Calculated properties

1. alumina, Al recoil, corundum structure, PKA coordinated by 6 O, 190-atom supercell at 0 K, recoil direction [1 -0.12 -0.88 -0.05], 38° from the direction to a bonded neighbor, impact parameter 0.8 Å with the Al atom 2.7 Å ahead, single trajectory, PKA energy 81 eV: r2SCAN molecular dynamics ΔE_pot at 407.78 fs (relative to the pristine crystal) 21.96 eV
2. m-HfO2(001) between two Ti3AlC(001) contacts, O atom (bonded to 3 Hf at 2.06 to 2.22 Å; 3.0 Å from the defect's centre; 3.2 Å into the monoclinic HfO2(001) from the electrode's outer plane) at interstitial O (2.1 Å into the monoclinic HfO2(001) from the electrode's outer plane) in a stack: r2SCAN ΔSCF (remark: atoms' shifts narrowly missed their lab check; one small model of the interface; includes a wider rearrangement of the stack; the stack's own moments are left out) ΔE_B(O 1s) relative to the same atom in the defect-free system -0.23 eV
3. pristine copper (111) substrate, I atom (bonded to Zr, and to Cu of the surface; one of 2 alike) of intact adsorbed ZrI4, θ = 1.14 nm⁻²: PBEsol ΔSCF on r2SCAN+rVV10 geometries (remark: not checked against measurements) I 3d5/2 core-electron binding energy shift (ΔCEBE) relative to I bound to Zr in an isolated ZrI4 molecule once the adsorbate-free substrate's work function is added -1.67 eV
4. aqueous [Ti(C4H5O4)(OH)3(H2O)], octahedral, singlet, ligand bound by 2 carboxyl O, protonated at carboxyl O; ligand, in any protonation state: succinate: ωB97M-V/SMD//B3LYP-D4 with 12 explicit outer waters total IAO charge on the outer water molecules 0.12 e
5. 4H-SiC (P63mc), Cu on Si's site, 4H polytype, charge -1, spin 1, on the hexagonal site of Si, about C3v symmetry, nucleus: C with 3 Si at 1.82 Å and 1 Cu at 2.00 Å, 2.0 Å from the atom with the most spin: r2SCAN on HSE06 geometries (remark: not fully relaxed) atomic spin population (Voronoi partitioning) 0.034 electrons
6. amorphous phase of In-Ga-Zn-O with 2:3:1 cation stoichiometry, Ga atom (bonded to 4 O; 3.59 Å from the defect) at interstitial H (charge -1; as H on metal; nearest metals Zn at 1.6 Å, Ga at 1.9 Å, Zn at 2.3 Å, Ga at 2.8 Å and Ga at 3.0 Å): HSE06 on r2SCAN geometries (remark: such values missed their lab check; a learned potential made the glass; usually not the lowest form at this charge) ⁷¹Ga NMR quadrupolar coupling parameter C_Q 20.0 MHz
7. rutile TiO2 with 1 Zr for Ti in 8 formula units, (110) film clamped to the lattice of MoO2, space group Cm, the ideal rutile cell's axes a ≤ b: LDA (remark: not checked against measurements; for one orientation of the dopants; the cell is polar, so this may be a frozen ferroelectric's response; undoped rutile TiO2 comes out much too soft; includes local shifts around the defects) P_ionic from formal oxidation states 4.7 μC/cm²
8. gas-phase dissociative electron attachment e⁻ + GaMeEt → GaMe + C2H5⁻: B2GP-PLYP-D3(BJ)//ωB97X-D3(BJ) (remark: not checked against measurements) thermodynamic threshold (T = 0 K) 1.54 eV
9. wz-Al0.83Sc0.17N with a cation-site Ga concentration of 33.3%, 0 GPa, Al24Ga16Sc8N48 quasirandom supercell, single configuration: r2SCAN+rVV10 density ρ 4.288 g/cc, effective polar-mode frequency perpendicular to the c-axis 602 1/cm, effective polar phonon frequency along c 536 1/cm
10. the gas-phase dissociative electron attachment e⁻ + SiH2(OiPr) → SiH(OiPr) + H⁻: PBE0-D3(BJ)//ωB97X-D3(BJ) (remark: not checked against measurements) thermodynamic threshold (T = 0 K) 1.79 eV
11. pristine molybdenum (110) surface, one impact of a neutral 5 eV H atom, incident along the normal, on a line that passes 0.87 Å from Mo at the top and 0.84 Å from Mo 2.1 Å below the top, slab at 0 K: r2SCAN molecular dynamics (remark: one trajectory, not a mean; leaves out the loss to the electrons, which may be larger) max. H depth relative to the highest host atom (positive below, negative above) -0.25 angstrom, minimum projectile–Mo distance along the trajectory 1.22 angstrom
12. isolated He⁰–Be⁰ atom pair, lowest-energy state found, with respect to the isolated atoms: scalar-relativistic CCSD(T) (remark: not checked against measurements) interatomic potential at 2 Å 0.543 eV, interatomic potential at 2.2 Å 0.340 eV, interatomic potential at 2.4 Å 0.206 eV, interatomic potential at 2.6 Å 0.120 eV, interatomic potential at 2.8 Å 0.068 eV, interatomic potential at 3 Å 0.037 eV
13. clean (010) face of orthorhombic NiSi (Pnma, shortest axis b), Si atom (bonded to 4 Br) of intact adsorbed SiBr4, θ = 0.89 nm⁻²: RPBE ΔSCF on r2SCAN+rVV10 geometries (remark: its lab check passed, but had no case like this; the thin slab distorts; the surface is metastable, as it has a lower form; at best metastable, as a reacted form is lower) Si 2p3/2 BE (vs. E_F, one-point calibration to experiment) 102.49 eV, Si 2p3/2 chemical shift referenced to the substrate's own Si 2p3/2 line 2.81 eV
14. gas-phase reaction PI → P + I: a collision-limit estimate on CCSD(T)//PBE0-D3(BJ) (remark: not checked against measurements) upper limit of log10 k∞ (k∞ in s⁻¹) at 200 °C -7.1, upper limit of log10 k∞ (k∞ in s⁻¹) at 300 °C -3.4, upper limit of log10 k∞ (k∞ in s⁻¹) at 400 °C -0.7
15. amorphous InGaZnO4, O atom (bonded to 1 In and 2 Zn; to 1 In and 3 Zn without the defect; 3.69 Å from the defect) at an O vacancy (charge +2; the missing O was bonded to 1 In, 1 Ga and 1 Zn; nearest metals In at 1.7 Å, Zn at 2.1 Å, Zn at 3.0 Å, Ga at 3.1 Å and Ga at 3.4 Å): HSE06 on r2SCAN geometries (remark: such values missed their lab check; a learned potential made the glass; includes a lasting rearrangement of the glass) ¹⁷O C_Q 3.32 MHz
16. the reaction NiO(dmap)* → Ni(dmap)* + O* on Ni(111), dmap: 1-dimethylamino-2-propoxide: optB88-vdW//rev-vdW-DF2 (remark: the same calculation in rev-vdW-DF2 missed its lab check) forward activation barrier from the adsorbed reactant 0.30 eV